With BEEF-vdW, we obtain for the neutral Ni_Ge defect in GeNiSn2Sr (space group I4mm) (25-atom cell, from the pure elements) (remark: doubtful: it includes the strain energy of another functional's geometry) an E_f of 0.6 eV.
Calculations on the neutral V_O defect (site 8 of 8) in MgO8Zn7 (space group Cm) (32-atom cell, from the pure elements) with LDA (remark: doubtful: it includes the strain energy of another functional's geometry) yield an E_f of 5.0 eV.
With PBEsol, we obtain for the (1 1 0) facet of Cu4IrNi (space group P4/mmm) (9.2 Å film) a DOS within ~0.2 eV of EF of 1.084 states/eV per atom.
With HSE06, we obtain for Mo substituting for Ta (site 3 of 3) in Ta3WO6 (space group R3) (1 in 12) (remark: doubtful: the cells may differ in a second way, such as a distortion that only some of them made, so their differences needn't come from the stated change) a ΔE_sub of -1.1 eV.
With r2SCAN, we obtain for the (1 0 1) facet of AuCuIn4 (space group P4/mmm) (11.1 Å film) an electron work function of 4.2 eV.
With LDA, we obtain for As4CdSi2Zn (space group I-4) a theoretical band-gap energy of 0.9 eV.
With LAK, we obtain for LuO8ScV2 (space group I-4) (remark: doubtful: it includes the strain energy of another functional's geometry) an enthalpy of mixing ΔH_mix from the I41/a end members ScVO4 and LuVO4 of 5.536 meV/atom.
With PBEsol+DMFT, we obtain for the neutral Al_Fe defect (next to 2 Al and 12 Fe) in AlFe8 (space group I4/mmm) (27-atom cell) a largest paramagnetic-state d-shell local moment at long times of 2.125 Bohr magnetons and a maximum equal-time d-shell moment of 2.510 Bohr magnetons.
With MACE-MPA-0+D3(BJ) (machine-learned potential), we obtain for I6SeSr6Te2 (space group C2/m) a Voigt–Reuss–Hill shear modulus of 9.42 GPa, a Hill-averaged Young's modulus of 24.64 GPa, a highest Gamma-point phonon wavenumber of the calculated cell of 154.3 cm^-1, an enthalpy of mixing ΔH_mix from the R-3m end members Sr2TeI2 and Sr2SeI2 of 4.003 meV/atom and a νH of 0.309.
Calculations on the Nb_Ca defect in cubic calcium fluoride (5% Nb) with r2SCAN (remark: doubtful: a missing or small moment may come from starting with too little spin, or none) yield a total spin magnetic moment of the cell of 1 Bohr magnetons and a largest local spin magnetic moment μ_spin of 0.662 Bohr magnetons.
Calculations on the (1 0 0) facet of Cu5In (space group Cmmm) (3.8 Å film) with PBEsol yield a surface energy per unit area of 1.4 J m⁻².
With r2SCAN, we obtain for the (110) surface of Ba2CaRuO6 (space group Fm-3m) (11.7 Å film) (remark: not the ground state) a magnetic moment per atom of 0.2 μ_B/atom.
With r2SCAN, we obtain for the neutral Si_Ge defect (site 1 of 3) in Ge3N8SiSn2 (space group Pm) (28-atom cell) an average nearest-neighbor outward relaxation at the defect site of -0.091 Å and a maximum host-atom displacement Δr_max of 0.133 Å.
With HSE06, we obtain for the (1 1 0) facet of CN3Nb2Ti2 (space group P4/mmm) (6.5 Å film) a theoretical band-gap energy of 0.0 eV.
Calculations on N substituting for C in V4C2PS (space group P-6m2) (1 in 8) with LDA yield a DOS within ~0.4 eV of EF of 0.647 states/eV per atom.
Calculations on the (1 0 0) facet of Co3W (space group I4/mmm) (3.6 Å film) with r2SCAN yield a magnetic moment per atom of 1.1 μ_B/atom.
With r2SCAN, we obtain for the neutral V_Bi defect in BiIn2NiPd (space group P3m1) (30-atom cell) a DOS within ~0.4 eV of EF of 0.462 states/eV per atom.
With r2SCAN+D4, we obtain for Cu substituting for Zn (next to 4 S) in Mg2Zn2S3Se (space group R3m) (1 in 8) a ΔE_sub of 2.1 eV.
With HSE06, we obtain for the O_Br defect in a sheet of BrRhTe (1 in 12) an a-axis lattice constant of 3.708 Å, a lattice constant b of 6.670 Å, a thickness excluding van der Waals radii of 3.134 Å, an avg. dopant–NN distance (3 neighbors) of 2.118 Å and a per-atom area change ΔA/A0 of -1.776 %.
With r2SCAN, we obtain for the (10-10) surface of La3AuAl3Si2 (space group P-62m) (18.7 Å film) a DOS within ~0.2 eV of EF of 0.454 states/eV per atom.
Calculations on Hf2ZrS5Te (space group P1) with PET-OMat-S+D3(BJ) (machine-learned potential) yield a ΔHf of -1.5 eV per atom.
With HSE12s, we obtain for Ge substituting for C in Zr3AlC2 MAX phase (space group P63/mmc) (1 in 12) a DOS within ~0.4 eV of EF of 0.249 states/eV per atom.
With HSEsol, we obtain for BiS4SbSc2 (space group C2) a DOS within ~0.4 eV of EF of 0.130 states/eV per atom.
Calculations on the (1 0 0) facet of strontium trisulfide (space group Aea2) (16.9 Å film) with optB88-vdW yield an electron affinity of 3.8 eV.